First-principles data

## RbAgB2Br8 [R-3]
r²SCAN+rVV10 results
highest-frequency B NQR line: 0.063 MHz

## Cs2CuSbCl6 [Fm-3m]
r²SCAN+rVV10 results
highest-frequency Cl NQR line: 14.0 MHz